First-principles data

- adsorbed COOH on Mo(321) with preadsorbed (CH3)3CN at 3.0 per nm², in-plane cell area 1.67 nm²: r²SCAN+rVV10//rev-vdW-DF2 (remark: the same calculation in rev-vdW-DF2 missed its lab check on clean surfaces; the layer rearranges into a lower form than its reference; the search may have missed a lower arrangement of the layer; the clean surface's cell may differ in width) change in adsorption energy from the clean surface (positive if weaker) 0.32 eV
- CH3CH(CH3)OH adsorbed on Ir(111) precovered with 1.9 (EtCp) per nm², 1.61 nm² cell: optB88-vdW//rev-vdW-DF2 (remark: the same calculation in rev-vdW-DF2 missed its lab check on clean surfaces; the clean surface's cell may differ in width; it binds differently on the clean surface) change in adsorption energy from the clean surface (positive if weaker) 0.09 eV
- CH3CHI adsorbate on Ru(0001) precovered with ethylcyclopentadienyl at an areal density of 1.9 nm⁻², in-plane cell area 1.59 nm²: RPBE//rev-vdW-DF2 (remark: the same calculation in rev-vdW-DF2 missed its lab check on clean surfaces; the clean surface's cell may differ in width) change in adsorption energy from the clean surface (positive if weaker) 0.31 eV